[r2SCAN+rVV10] hydroxylated monoclinic ZrO2(-111), with 4.5 bridging OH per nm², reaction O-H* + Zr(NEt2)4 → O-Zr(NEt2)3* + HNEt2 (first ligand exchange), simulation cell of area 1.33 nm²: final length of the Zr-O bond formed in the reaction = 1.92 angstrom
[LDA] 2L GaSe in the parallel AbbA BccB structure, anion sites in capitals, lowest plane first, at a biaxial strain of -4% (remark: not checked against measurements): VBM relative to the vacuum level above = -5.844 eV, conduction band edge with respect to the vacuum level above the slab = -3.850 eV
[r2SCAN+rVV10] a-Si3N4 surface model with 4.3 NH2 sites and 4.3 NH sites per nm², etch step (*N)2(*NH)Si(OH) + H2O(g) + H2O(g) → (*N)2Si(OH)2···*NH2 + H2O(g) (H2O adding across the Si-N back bond (to *NH), with a second H2O as the proton's relay), initial Si coordination: O 1.64, N 1.71, N 1.79, N 1.86 Å, cell area 1.16 nm² (remark: not checked against measurements; its edge-sharing tetrahedra may be unusually reactive; one patch of a glass that a learned potential made; one site of one small amorphous model; other bonds change too; the surface is metastable, as it has a lower form): energy of reaction for infinitely separated reactants and products = -2.54 eV, E(adsorbed products) − E(separated reactants) = -3.26 eV, energy required to desorb the volatile reaction product = 0.72 eV
[r2SCAN ΔSCF on r2SCAN+rVV10 geometries] CH3/Si(111) (1 ML, atop), F atom (in CF2; bonded to C; one of 2 alike) of reacted CF2 (turned into C2H3F2 (with CH3 from the slab, on Si)), 0.87 nm⁻² coverage (remark: not checked against measurements; other products may be lower): ΔBE(F 1s) vs. F bonded to C in CF2(g) = -4.97 eV, initial-state component of the F 1s binding energy shift with respect to F bound to C in gaseous CF2 = -2.37 eV, final-state contribution to the F 1s core-level shift relative to F bonded to C in gas-phase CF2 = -2.60 eV
[HSE06 on r2SCAN geometries] In-Ga-Zn oxide (amorphous, 4:1:1 metal atomic ratio), In atom (neighbours O at 2.18, 2.19, 2.30, 2.37 and 2.45 Å; H at 1.72 Å; nearest metal Ga at 3.10 Å; 1.72 Å from the defect) at an O vacancy with one H 3.2 Å away (charge -1; as H on metal; the missing O was bonded to 2 In, 1 Ga and 1 Zn; the metals nearest to the vacant site are Ga at 1.5 Å, In at 1.9 Å, In at 2.1 Å, Ga at 3.7 Å and In at 3.8 Å) (remark: such values missed their lab check, which had only other elements; a learned potential made the glass; it may ionize in a larger cell; metals trap two of the electrons, and in HSE06 such forms are almost never as stable as charge +1; includes a lasting rearrangement of the glass): ¹¹⁵In C_Q = -427 MHz, quadrupole asymmetry parameter η = 0.41
[HSE06] monoclinic HfO2, defect pair of Si replacing Hf and Si replacing Hf, ground-state configuration in each charge state (remark: the supercell may bias an open shell's anisotropy; it may have changed its form; not checked against measurements): change in defect formation energy at -2% biaxial strain in the (001) plane for charge state +1, with the Fermi level at the VBM = -788 meV
[r2SCAN-D4/SMD//B3LYP-D4] the aqueous cleavage of the Ge-Si bond of Ge(OH)3-SiH3 (a cluster model of SiGe) by water (helped by NH3), 3 further explicit waters, etchant at 1 mol/L, associative path (remark: this method missed its lab check): complexation free energy at 25 °C (reactant complex minus separated reactants) = 12.1 kJ/mol, G_rel of the Ge–O bond-forming, H-transfer transition state TS1 (25 °C, zero at separated reactants) = 30.5 kJ/mol, Gibbs free energy at 25 °C of adduct intermediate Int1 referenced to the infinitely separated reactants = 30.6 kJ/mol, ΔG of TS2 vs. separated reactants (Ge–Si cleavage, 25 °C) = 112.9 kJ/mol, second-intermediate free energy referenced to the free reactants (bond broken, entering group bonded to the centre, 25 °C) = 103.1 kJ/mol, TS3 free energy referenced to the free reactants (H transfer, 25 °C) = 99.2 kJ/mol
[HSE06] 2H-AlN, defect pair of Zr replacing Al and the Al vacancy, charge -1, spin 1/2, about C1 symmetry, nucleus: Al with 4 N at 1.87 to 1.89 Å, 1.87 Å from the atom with the most spin (remark: the isotropic part lacks core polarization): ²⁷Al Fermi contact coupling A_iso = -29.5 MHz, ²⁷Al anisotropic hyperfine constant b (A∥ = a + 2b) = 1.33 MHz